## one Cu adatom at the A step of Re(0001), the step with a square microfacet
GGA-PBEsol results
remark: the same calculation in r2SCAN+rVV10 missed its lab check on barriers
migration barrier on the upper terrace, by hopping: 0.185 eV
migration barrier along the step bottom, by hopping: 0.653 eV
Ea for step descent by hopping (initial state at the upper step edge): 0.390 eV
step-edge (Ehrlich–Schwoebel) barrier for interlayer hopping, descent saddle minus terrace saddle: 0.276 eV
step-descent barrier by exchange, from the upper step edge: 0.853 eV
Ehrlich-Schwoebel (ES) barrier, exchange mechanism, as descent saddle minus terrace saddle: 0.739 eV

## one Rh adatom at the A step of Pd(111), the step with a square microfacet
r²SCAN+rVV10 results
remark: this method missed its lab check on barriers; the adatom is metastable, as it's lower once it enters or rearranges the surface; the slab's magnetism may be an artefact
migration barrier on the upper terrace, by hopping: 0.051 eV
migration barrier along the step bottom, by hopping: 0.579 eV
Ea for step descent by hopping (initial state at the upper step edge): 0.638 eV
step-edge (Ehrlich–Schwoebel) barrier for interlayer hopping, descent saddle minus terrace saddle: 0.674 eV
step-descent barrier by exchange, from the upper step edge: 0.083 eV
Ehrlich-Schwoebel (ES) barrier, exchange mechanism, as descent saddle minus terrace saddle: 0.119 eV

## one Mg adatom at the A step of Ag(111), the step with a square microfacet
GGA-PBEsol results
remark: the same calculation in r2SCAN+rVV10 missed its lab check on barriers
migration barrier on the upper terrace, by hopping: 0.045 eV
migration barrier along the step bottom, by hopping: 0.243 eV
Ea for step descent by hopping (initial state at the upper step edge): 0.374 eV
step-edge (Ehrlich–Schwoebel) barrier for interlayer hopping, descent saddle minus terrace saddle: 0.358 eV
step-descent barrier by exchange, from the upper step edge: 0.326 eV
Ehrlich-Schwoebel (ES) barrier, exchange mechanism, as descent saddle minus terrace saddle: 0.310 eV

## one Fe adatom at the A step of Zn(0001), the step with a square microfacet
RPBE results
remark: the same calculation in r2SCAN+rVV10 missed its lab check on barriers; the adatom is metastable, as it's lower once it enters or rearranges the surface; it may sink or react before it hops; probably depends on the cell's size
migration barrier on the upper terrace, by hopping: 0.001 eV

## a single Pt adatom at a close-packed step of Ir(100)
r²SCAN+rVV10 results
remark: this method missed its lab check on barriers
migration barrier on the upper terrace, by hopping: 1.035 eV
migration barrier along the step bottom, by hopping: 0.781 eV
Ea for step descent by hopping (initial state at the upper step edge): 1.263 eV
step-edge (Ehrlich–Schwoebel) barrier for interlayer hopping, descent saddle minus terrace saddle: 0.175 eV
step-descent barrier by exchange, from the upper step edge: 1.594 eV
Ehrlich-Schwoebel (ES) barrier, exchange mechanism, as descent saddle minus terrace saddle: 0.506 eV

## single Sb adatom at a densely packed step edge of V(110)
GGA-PBEsol results
remark: the same calculation in r2SCAN+rVV10 missed its lab check on barriers
migration barrier on the upper terrace, by hopping: 0.118 eV
migration barrier along the step bottom, by hopping: 0.431 eV
Ea for step descent by hopping (initial state at the upper step edge): 1.136 eV
step-edge (Ehrlich–Schwoebel) barrier for interlayer hopping, descent saddle minus terrace saddle: 0.985 eV
step-descent barrier by exchange, from the upper step edge: 0.292 eV
Ehrlich-Schwoebel (ES) barrier, exchange mechanism, as descent saddle minus terrace saddle: 0.141 eV

## one Cr adatom at the A step of Ni(111), the step with a square microfacet
r²SCAN+rVV10 results
remark: this method missed its lab check on barriers
migration barrier on the upper terrace, by hopping: 0.049 eV
migration barrier along the step bottom, by hopping: 0.240 eV
Ea for step descent by hopping (initial state at the upper step edge): 0.540 eV
step-edge (Ehrlich–Schwoebel) barrier for interlayer hopping, descent saddle minus terrace saddle: 0.566 eV
step-descent barrier by exchange, from the upper step edge: 0.740 eV
Ehrlich-Schwoebel (ES) barrier, exchange mechanism, as descent saddle minus terrace saddle: 0.766 eV